{"formula": "α-cristobalite SiO2(101) slab terminated by 4.9 single Si–OH groups per nm² of surface", "case": "etch step (*O)3TiF + HCl(g) → (*O)2TiClF···*OH (HCl adding across the Ti-O back bond; Ti in place of the reacting Si atom), A_cell = 1.63 nm²", "xc": "HSE06-D3(BJ)//r2SCAN+rVV10", "calculated HOMO–LUMO gap of the thin slab before the step, including surface states [eV]": 6.39, "energy of the highest occupied state of the initial slab, referenced to vacuum [eV]": -9.16, "lowest unoccupied level of the slab relative to the vacuum level before reaction [eV]": -2.77, "calculated transition-state bandgap of the thin slab with surface states [eV]": 5.28, "calculated band gap of the thin slab with adsorbed products, including surface states [eV]": 5.46}
{"formula": "bare Si(100), with buckled dimers (p(2×2))", "case": "reaction N2H4 → NHNH2* + H* (dissociative adsorption), A_cell = 1.18 nm²", "xc": "HSE06-D3(BJ)//r2SCAN+rVV10", "remark": "its k-points omit Γ, so the gap may be too wide", "calculated HOMO–LUMO gap of the thin slab before reaction (including surface states) [eV]": 0.80, "energy of the slab's highest occupied state with respect to vacuum prior to reaction [eV]": -5.51, "slab LUMO energy relative to vacuum before the reaction step [eV]": -4.71, "calculated transition-state bandgap of the thin slab with surface states included [eV]": 0.80, "calculated thin-slab band gap including surface states with the products adsorbed [eV]": 0.71}